Calculated properties

Sr2OsH6 [Fm-3m] was studied in PW91, where its ε_∞ (isotropic average) equals 4.258, its n_∞ (orientational average) equals 2.063 and its optical anisotropy Δn (n_e − n_o) equals 0.000.
Within PBE, the (10-10) surface of NiAs-type SnCu [P63/mmc] (14.1 Å film) is found to have a density of states within about 0.2 eV of the Fermi energy of 0.413 states/eV per atom.
CsTiICl2 [P4/mmm] was studied in SevenNet-l3i5 (machine-learned potential), where its G_H equals 14.07 GPa, its Hill Young's modulus E_H equals 35.66 GPa and its ω_max(Γ) of the simulation cell equals 180.5 cm⁻¹.
tetragonal Zr2Si [I4/mcm] was studied in AM05 (remark: doubtful: it includes the strain energy of another functional's geometry), where its enthalpy of formation equals -0.9 eV/atom. Experiment gives it a formation enthalpy of -208.5 kJ/mol (tetragonal).